Simulation summary

Task: estimate the HSE03 result for a (110)-oriented surface of Ca3SnSe4 (P4/mmm, #123) (5.9 Å film).
Answer: calculated electronic band gap 2.13 eV

Q: What does HISS give for a (100)-oriented surface of Tl2MnSiSe4 (I-42m, #121) (4.0 Å film) (remark: not the ground state)?
A: The net magnetization is 0.62 μB per atom.